{"compound": "amorphous SiO2 surface with an OH density of 4.1 nm⁻²", "system": "etch step (*O)SiF3 + HF(g) + HF(g) → *OH + HF(g) + SiF4(g) (HF breaking the last Si-O back bond, with a second HF as the proton's relay; once the site has reacted with 2 HF), starting geometry around one Si atom: Si-F bonds of 1.57, 1.57 and 1.57 Å, Si-O bond of 1.59 Å, in a cell of 1.45 nm²", "method": "HSE06-D3(BJ)//r²SCAN+rVV10", "remark": "r2SCAN+rVV10 missed its lab check on barriers; a higher saddle may lie on the way; a lower path may exist; one patch of a glass that a learned potential made; one site of one small amorphous model; the surface is metastable, as it has a lower form", "ΔE‡ relative to the adsorbed state [eV]": 1.47, "apparent activation barrier relative to the separated reactants [eV]": 0.20, "reverse barrier from the adsorbed products [eV]": 0.76, "Ea,overall (largest rise from any state to a later one, incl. desorption) [eV]": 1.47}
{"compound": "clean NiAl (110) facet", "system": "reaction MoO2Cl2 → MoOCl2* + O*, 0.92 nm² of surface per supercell", "method": "RPBE//r²SCAN+rVV10", "remark": "r2SCAN+rVV10 missed its lab check on barriers; a structure isn't fully relaxed; other bonds change too", "ΔE‡ (from the adsorbed state) [eV]": 0.66}
{"compound": "bare (110) face of molybdenum", "system": "reaction MoCl5 → MoCl5* (between the inhibitors) at a full inhibitor layer of butanal (bound by butanal → C4H7O* + ½ H2; 5.9 per nm²), less one molecule per cell,, 1.54 nm² of surface per supercell", "method": "rev-vdW-DF2//r²SCAN+rVV10", "remark": "not checked against measurements; the adsorbed precursor is ionized, so this holds only at about one per cell; the inhibitors move aside, over an unknown barrier; the top may be a constrained point on the way into the layer", "ΔE‡ (from the adsorbed state) [eV]": 0.41}
{"compound": "clean InP(001)-2×4 with mixed dimers", "system": "reaction SiH4(g) → SiH3* + H* (dissociative adsorption; SiH3 goes to the P atom and H to the In atom) at the two atoms of one dimer (bare In and bare P), 2.77 nm² cell", "method": "HSE06-D3(BJ)//r²SCAN+rVV10", "remark": "r2SCAN+rVV10 missed its lab check on barriers", "transition-state energy relative to the adsorbed state [eV]": 0.72, "relative energy of the transition state (zero = separated reactants) [eV]": 0.46, "Ea,rev [eV]": 1.32, "overall kinetic barrier (largest cumulative energy climb between any state and a later one) [eV]": 0.72}
{"compound": "non-crystalline SrTiO3", "system": "reaction Sr-O + H2O → Sr-OH + H-O of one molecule with one Sr-O bond, bond with the minimum transition-state energy among those sampled", "method": "PBE0-D3(BJ) on r²SCAN+rVV10 geometries", "remark": "barely checked against measurements; a learned potential made the glass; probably about 0.2 eV too low, to judge by coupled cluster on molecules; the search is unsure in glasses with a metal; the attacked bond doesn't fully break", "activation energy Ea from the lowest-energy pre-reaction state at the bond [eV]": 0.03}
{"compound": "chlorinated monoclinic HfO2(-111) surface at a Cl coverage of 9.2 nm⁻²", "system": "ligand transfer Cl* + Al(CH3)3 → CH3* + AlCl(CH3)2, which hands CH3 to a top Hf atom (originally bonded to 4 O and 3 Cl), periodic surface cell, 1.31 nm² in area", "method": "ωB97M-V//r²SCAN+rVV10", "remark": "r2SCAN+rVV10 missed its lab check on barriers; a lower path may exist; includes the strain of a crowded layer", "ΔE‡ relative to the adsorbed state [eV]": 1.38, "apparent activation barrier relative to the separated reactants [eV]": 0.73, "Ea,overall (largest rise from any state to a later one, incl. desorption) [eV]": 1.38}
{"compound": "clean GaN(0001) with N adatoms, strained by +3.0% in its plane", "system": "reaction 2 N (adatoms) → N2(g) (desorption of a group V dimer) at two adatoms in neighbouring hollows (bare N and bare N), not counting the cost of moving one adatom there from the 2×2 pattern, 1.11 nm² cell", "method": "HSE06-D3(BJ)//r²SCAN+rVV10", "remark": "not checked against measurements; a spin crossing wasn't calculated; the surface rearranged as it relaxed", "activation energy [eV]": 3.24}
{"compound": "Si0.5Ge0.5(100)(2×1) with one Cl per dimer atom", "system": "etch step (*Ge)2GeCl2 → the surface without it + GeCl2(g) (GeCl2 leaving; once the site has reacted with 1 Cl2), at a site where one Ge atom starts bonded to Cl at 2.14, Cl at 2.25, Ge at 2.43, Ge at 2.53 Å, 1.22 nm² cell", "method": "rev-vdW-DF2//r²SCAN+rVV10", "remark": "r2SCAN+rVV10 missed its lab check on barriers; a lower path may exist; includes the strain of a crowded layer; one random arrangement of the alloy", "activation barrier from the start of the path [eV]": 0.52, "reverse reaction barrier with an intermediate as the initial state [eV]": 0.62, "Ea,overall (largest rise from any state to a later one, incl. desorption) [eV]": 0.52}
{"compound": "native copper oxide modeled as Cu2O(100) with 5.6 bridging OH nm⁻²", "system": "reaction Ru(EtCp)(dmpd) → C14H19Ru* + H* (by C-H scission; Ru(EtCp)(dmpd) = (2,4-dimethylpentadienyl)(ethylcyclopentadienyl)ruthenium), 1.43 nm² of surface per supercell", "method": "HSE06-D3(BJ)//r²SCAN+rVV10", "remark": "r2SCAN+rVV10 missed its lab check on barriers; crowded by its periodic images", "ΔE‡ (from the adsorbed state) [eV]": 1.68}
{"compound": "amorphous Al2O3 surface with an OH density of 7.2 nm⁻²", "system": "reaction O-H* + Hf(NO3)4 → O-Hf(NO3)3* + HNO3, 1.11 nm² of surface per supercell", "method": "ωB97M-V//r²SCAN+rVV10", "remark": "r2SCAN+rVV10 missed its lab check on barriers; includes a surface proton's move; one patch of a glass that a learned potential made; other bonds change too; the slab has a lower form", "ΔE‡ (from the adsorbed state) [eV]": 1.11}
{"compound": "Si(100)-(2×1), with one H on each dimer atom", "system": "reaction HfCp2Me2 → Hf(C5H5)2Me* + Me* (opening one of the surface's Si-Si bonds; HfCp2Me2 = bis(cyclopentadienyl)dimethylhafnium), 1.18 nm² cell", "method": "rev-vdW-DF2//r²SCAN+rVV10", "remark": "r2SCAN+rVV10 missed its lab check on barriers; a lower path may exist", "ΔE‡ (from the adsorbed state) [eV]": 1.97, "ΔETS (vs. separated reactants) [eV]": 1.46}
{"compound": "amorphous Si3N4 with 4.3×10¹⁴ cm⁻² NH2 and 4.3×10¹⁴ cm⁻² NH", "system": "reaction Ru(C6H6)(chd) → Ru(C6H6)* + chd (Ru(C6H6)(chd) = (benzene)(1,3-cyclohexadiene)ruthenium), 1.16 nm² of surface per supercell", "method": "r²SCAN+rVV10", "remark": "this method missed its lab check on barriers; a lower path may exist; from a constrained structure, not a true saddle; its edge-sharing tetrahedra may be unusually reactive; one patch of a glass that a learned potential made; the slab has a lower form", "ΔE‡ (from the adsorbed state) [eV]": 2.73, "ΔETS (vs. separated reactants) [eV]": 1.82}
{"compound": "otherwise H-covered 4H-SiC(000-1)", "system": "reaction PH2* → PH* + H* (decomposition of an adsorbed fragment; the group's H moves to a surface C atom that is two bonds from its site) at two neighbouring top atoms (C-PH2 and bare C), 0.98 nm² cell", "method": "HSE06-D3(BJ)//r²SCAN+rVV10 with a ωB97M-V cluster correction", "remark": "r2SCAN+rVV10 missed its lab check on barriers", "activation energy [eV]": 0.66, "Ea,rev [eV]": 1.66}
{"compound": "TiN(111), with a full layer of NH in the places of the next N", "system": "etch step *NH + HCl(g) → Cl (held as an anion, near the surface but with no covalent bond to it) + *NH-H (HCl splitting its H-Cl bond), periodic surface cell, 0.93 nm² in area", "method": "r²SCAN+rVV10", "remark": "not checked against measurements; no saddle was found", "activation barrier from the start of the path [eV]": 0.00}
{"compound": "(100) germanium with a 2×1 dimer reconstruction and every dimer atom singly H-terminated", "system": "etch step (*Ge)2(*GeH)GeF + HF(g) + HF(g) → (*Ge)2GeF2 + *GeH2 + HF(g) (HF breaking the Ge-Ge dimer bond, with a second HF as the proton's relay), simulation box with 1.28 nm² in-plane area", "method": "HSE06-D3(BJ)//r²SCAN+rVV10 with a ωB97M-V cluster correction", "remark": "r2SCAN+rVV10 missed its lab check on barriers; a higher saddle may lie on the way", "intrinsic activation barrier (referenced to the adsorbed reactants) [eV]": 1.79, "transition state energy ETS referenced to the free reactants [eV]": 0.93, "reverse barrier from the adsorbed products [eV]": 1.97}
{"compound": "amorphous CaMgSi2O6", "system": "reaction Si-O + H2O → Si-OH + H-O of one molecule with one Si-O bond, at one 1.68 Å bond picked as typical, with the attacked Si bonded to 4 O, and the leaving O to 2 Si and 1 Ca at angles of 89° and 124° to the bond", "method": "r²SCAN+rVV10", "remark": "barely checked against measurements; a learned potential made the glass; other bonds change too; probably about 0.2 eV too low, to judge by coupled cluster on molecules; the search is unsure in glasses with a metal; includes the molecule's move from another atom, where it may react more easily", "activation energy Ea from the lowest-energy pre-reaction state at the bond [eV]": 0.98}
{"compound": "bare monoclinic ZrO2(-111)", "system": "etch step *ZrCl + *O + HCl(g) → *ZrCl-Cl + *O-H (HCl splitting its H-Cl bond; once the site has reacted with 1 HCl), 1.33 nm² cell", "method": "HSE06-D3(BJ)//r²SCAN+rVV10", "remark": "not checked against measurements; a barrierless path may exist; a higher saddle may lie on the way; no saddle was found", "activation barrier from the start of the path [eV]": 0.37}
{"compound": "amorphous Ta2O5 with 4.7 OH per nm²", "system": "reaction O-H* + MoO2Br2 → O-MoO2Br* + HBr, 1.27 nm² cell", "method": "r²SCAN+rVV10", "remark": "this method missed its lab check on barriers; a lower path may exist; includes a surface proton's move; one patch of a glass that a learned potential made; the slab has a lower form", "ΔE‡ (from the adsorbed state) [eV]": 0.58}
{"compound": "bare Ru(0001)", "system": "reaction BuSH → SBu* + H* (by S-H scission; BuSH = butanethiol), 1.01 nm² cell", "method": "optB88-vdW//r²SCAN+rVV10", "remark": "r2SCAN+rVV10 missed its lab check on barriers", "ΔE‡ (from the adsorbed state) [eV]": 0.14, "ΔETS (vs. separated reactants) [eV]": -1.57}
{"compound": "bare Rh(111)", "system": "reaction OMe* + H* → MeOH (ligand's removal by adsorbed hydrogen; following MeOH → OMe* + H*), 0.99 nm² cell", "method": "rev-vdW-DF2//r²SCAN+rVV10", "remark": "not checked against measurements; its electronic state is in doubt; r2SCAN+rVV10's magnetism here may be an artefact", "activation energy [eV]": 0.96, "reverse barrier from the adsorbed products [eV]": 0.83}
{"compound": "amorphous TiO2 surface with an OH density of 4.1 nm⁻²", "system": "reaction C5H13O3Si* + H* → C5H14O3Si at a full inhibitor layer of trimethoxy(propyl)silane (bound by Si(nPr)(OMe)3 + H* → SiC5H13O2* + CH4O; 2.0 per nm²), 1.46 nm² of surface per supercell", "method": "ωB97M-V//r²SCAN+rVV10", "remark": "r2SCAN+rVV10 missed its lab check on layers' densities and losses; one patch of a glass that a learned potential made", "activation barrier [eV]": 0.96, "reaction energy to the adsorbed products [eV]": 0.88, "overall reaction energy to the desorbed, non-interacting products [eV]": 2.89, "E_des of the gaseous product [eV]": 2.01}